DFT results

We ran r2SCAN meta-GGA on In6Ga2P3As5 [P1, triclinic] and found that its length of lattice vector a is 4.179 Å, its unit cell dimension b is 7.247 Å and its unit-cell parameter c is 14.53 Å.
We ran r2SCAN+rVV10 on a N atom occupying an O lattice site (N(O)) (3-fold site) in NaNiAsO4 [R-3, rhombohedral] (1 in every 24 substituted) (remark: doubtful: the run may have ended in a false, metastable or unconverged electronic or spin state) and found that its total magnetization of the cell is 13 μB and its maximum spin magnetic moment on a single atom is 1.766 μB.